{"compound": "NaRhF6", "space_group": "Fm-3m", "system": "(001) surface, 8.3 Å film", "method": "HSE06", "magnetic moment [Bohr magnetons per atom]": 0.25}
{"compound": "CuAu4Pd3(010) surface", "space_group": "C2/m", "system": "4.0 Å film", "method": "r2SCAN+SOC", "remark": "doubtful: it includes the strain energy of another functional's geometry", "specific surface energy [J/m^2]": 1.46}